Within r2SCAN, Ti2PdSn in I4/mmm is found to have a titanium site moment of 0.87 Bohr magnetons, a palladium site moment of 0.08 Bohr magnetons and a tin site moment of -0.03 Bohr magnetons.